Computed values

Compound; Symmetry; Functional; Remark; ΔE_mix vs. P1̄ CsSe₃ and P1̄ RbSe₃ [meV per atom]
triclinic Cs₃RbSe₁₂; P1; MS-B86bl; doubtful: it includes the strain energy of another functional's geometry; 1.063